Computed values

Compound	Symmetry	System	Method	Remark	¹⁹⁷Au Fermi contact term a_iso [MHz]	Axial hyperfine constant b of the ¹⁹⁷Au nucleus (where A∥ = a + 2b) [MHz]
diamond cubic Si	Fd-3m	Au on Si's site next to Te on Si's site, charge 0, spin 1/2, about Cs symmetry, nucleus: Au with 3 Si at 2.35 to 2.38 Å and 1 Te at 2.75 Å, part of the defect and with the most spin	DD-PBE0 on HSE06 geometries	transition-metal guests' couplings missed their lab check; the orbital term is left out, and may be large	-33.2	19.0